InGaZnO4 in the amorphous phase, O atom (bonded to 1 In, 1 Ga and 1 Zn; 2.55 Å from the defect) at an O vacancy holding one H (charge -1; as H on metal; the missing O was bonded to 1 Ga and 2 Zn; nearest metals Zn at 1.9 Å, Ga at 2.0 Å, Zn at 2.1 Å, Ga at 2.6 Å and Zn at 2.9 Å)
functional: HSE06 on r2SCAN geometries
remark: such values missed their lab check; a learned potential made the glass; metals trap two of the electrons, and in HSE06 such forms are almost never as stable as charge +1; includes a lasting rearrangement of the glass
¹⁷O quadrupolar coupling constant C_Q: 4.82 MHz